At the r²SCAN+rVV10 with HSE06 band edges level, trigonal GeO2(10-11) covered by AgTaF6(102) shows a valence band lineup (AgTaF6 measured from GeO2) of 1.89 eV and a conduction band lineup (AgTaF6 measured from GeO2) of 1.65 eV.
According to r²SCAN+rVV10 with HSE06 band edges, cubic ZnS(110) covered by LiCoO2(10-14) has a valence band lineup (LiCoO2 measured from ZnS) of -0.19 eV and a conduction band lineup (LiCoO2 measured from ZnS) of 0.66 eV.